Calculated properties

Compound; Space group; Theory; Result
monoclinic Y2HfZrO7; Cm; PBE; average volume per atom 13.8 Å3/atom
cubic Zr3VO8; Pm-3m; PBE; net magnetic moment μ 0.08 Bohr magnetons per atom